Simulation summary

When high-temperature clinoenstatite (MgO3Si) (C2/c, no. 15) is calculated with PBE, the mean distance d_avg of the 4 nearest atoms from the Si site is 1.665 Å.